Calculated properties

At the HSE06 hybrid DFT level, hydrogen interstitial (H_i) in a-In-Ga-Zn-O with In:Ga:Zn = 2:1:2 (N = 161 atoms, sample 5, EF − E_CBM = 0, with respect to ½H2) (remark: a learned potential made the glass; the activation energy is too high, to judge by measurements) shows a lowest formation energy plus long-range migration barrier (charge +1) of 0.11 eV. At the scalar-relativistic CCSD(T) level, the magnesium–arsenic neutral-atom pair in isolation (lowest state identified, atoms colliding head-on, vs. initial relative kinetic energy) (remark: not checked against measurements) shows a distance of closest approach (at 1000 eV) of 0.4617 Å and a distance of closest approach (at 3000 eV) of 0.3054 Å. At the LAK level, CaRh6As4 (P-6m2, no. 187) (r2SCAN-optimized geometry) shows a product ρλ of resistivity and mean free path (constant mean free path, along a) of 19.1 ×10⁻¹⁶ Ω m², a product ρλ of resistivity and mean free path (constant mean free path, along c) of 18.6 ×10⁻¹⁶ Ω m² and a product ρλ of resistivity and mean free path (constant mean free path, from the conductivity's mean over directions) of 19.0 ×10⁻¹⁶ Ω m². At the transition-state theory on optB88-vdW//r2SCAN+rVV10 level, WF6 adsorbed on bare Ru(0001) slab (supercell area 1.01 nm², p_gas = 10 Pa) (remark: not checked against measurements) shows a log10 of the equilibrium fractional coverage by the intact molecule, ignoring reactions (250 °C) of -6.6. At the rev-vdW-DF2 level, the reaction TiBr3* → TiBr2* + Br* on Si/Ti-terminated C54-TiSi2(131) (axes a < b < c) shows a Ti-Br distance in the transition state (breaking bond) of 3.47 Å, a magnitude of the transition state's imaginary frequency (rigid slab) of 51 cm-1, a net Bader charge on the adsorbate in the transition state of -0.46 e and a zero-point correction to the forward barrier of -0.01 eV. At the ωB97M-V//ωB97X-D3(BJ) level, the bimolecular gas-phase exchange TiCl4 + SiH2Cl2 → TiHCl3 + SiHCl3 shows a Eckart tunneling factor at the highest transition state (100 °C) of 1, a Eckart tunneling factor at the highest transition state (200 °C) of 1, a Eckart tunneling factor at the highest transition state (300 °C) of 1 and a Eckart tunneling factor at the highest transition state (400 °C) of 1. According to r2SCAN+rVV10, zb-GaN:Mg,Ti with Mg on 16.7% and Ti on 16.7% of cation sites (cell and ions relaxed to zero stress, single Ga32Mg8Ti8N48 SQS cell) has an effective coordination number of N of 3.9 and a mean bond length of N of 1.958 Å. According to scalar-relativistic r2SCAN, the vanadium–ruthenium neutral-atom pair in isolation (lowest-lying state found, measured from the free-atom dissociation limit) (remark: not checked against measurements; r2SCAN's free V atom has a configuration that isn't the lowest in CCSD(T)) has an interaction energy (1.5 Å apart) of 0.628 eV, an interaction energy (1.6 Å apart) of -2.100 eV and an interaction energy (1.8 Å apart) of -3.742 eV. According to HSE06 hybrid DFT, the Mg interstitial in c-Si (spin state with total moment 1 μB for defect charge +1 and 0 μB for defect charge 0) (remark: depends on the cell's size; such barriers missed their lab check, and real ones can be far lower) has a classical capture barrier from the configuration-coordinate curves (electron capture at charge +1) of 0.11 eV. According to ωB97M-V/SMD//B3LYP-D4 with no outer waters, [TiCl5(H2O)]⁻(aq) (S = 0 state in an octahedral environment) has a HOMO energy of -9.700 eV, a LUMO energy (may be a diffuse state) of -1.115 eV, a continuum solvation energy of -214.1 kJ/mol and a dipole moment (about the center of mass) of 6.12 D. At the r2SCAN+rVV10 level, the reaction N-H* + SiH2(NEt2)2 → N-SiH2(NEt2)* + HNEt2 (first ligand exchange) on β-Si3N4(0001) with 6.0 NH2 and 6.0 NH per nm² (1.50 nm² cell) (remark: this method missed its lab check on barriers) shows an activation barrier (from the adsorbed state) of 1.17 eV, a transition-state energy (relative to the separated reactants) of 0.52 eV, a reverse barrier (from the adsorbed products) of 1.31 eV and an overall barrier (largest rise from any state to a later one, desorption included) of 1.17 eV. According to B2GP-PLYP-D3(BJ)//ωB97X-D3(BJ), the gas-phase dissociation ZrMe(OMe) → ZrMe + OCH3 (remark: not checked against measurements; a ground state's spin is unsure; spin-contaminated) has a bond dissociation energy at 0 K of 5.09 eV. At the LAK on r2SCAN geometries level, an O atom (bonded to 1 In and 2 Zn at 1.89 to 2.09 Å) in amorphous oxide with a metal composition of In:Ga:Zn = 5:1:6 (quenched structure 3, no defects) (remark: such values missed their lab check; a learned potential made the glass) shows a quadrupole coupling C_Q of ¹⁷O of 4.46 MHz. According to HSE06 hybrid DFT, a missing O atom in HfSiO4 (I41/amd, no. 141) (charge +1, spin 1/2, about Cs symmetry, nucleus: Hf with 7 O at 2.02 to 2.26 Å, 3.74 Å from the atom with the most spin) (remark: this charge is never the stable one; the isotropic part lacks core polarization) has a principal ¹⁷⁷Hf hyperfine value (smallest in size) of 14.2 MHz, a principal ¹⁷⁷Hf hyperfine value (middle in size) of 15.2 MHz and a principal ¹⁷⁷Hf hyperfine value (largest in size) of 25.5 MHz. At the ωB97M-V//PBE0-D3(BJ) level, the gas-phase reaction Cr(CO)6 → Cr(CO)5 + CO (remark: this method missed its lab check) shows a bond dissociation enthalpy at 298 K of 162.0 kJ/mol, a Gibbs energy of reaction at 298 K and 1 bar of 110 kJ/mol, a Gibbs energy of reaction at 500 K and 1 bar of 74 kJ/mol and a Gibbs energy of reaction at 700 K and 1 bar of 39 kJ/mol. At the HSE06 on r2SCAN geometries level, an H atom (of a hydroxyl; nearest O at 0.972 and 2.46 Å; its O has In at 2.21 Å (which has 5 O), In at 2.22 Å (5 O), In at 2.28 Å (5 O)) at an O vacancy holding two H (charge +2; as one H on metal and a hydroxyl; the missing O was bonded to 4 In; nearest metals In at 2.1 Å, In at 2.5 Å, In at 2.8 Å, In at 2.9 Å and In at 3.5 Å) in am-In2O3 (remark: such values missed their lab check, which had only other elements; a learned potential made the glass) shows a quadrupole coupling C_Q of ²H of 0.285 MHz and a field-gradient asymmetry η of 0.00.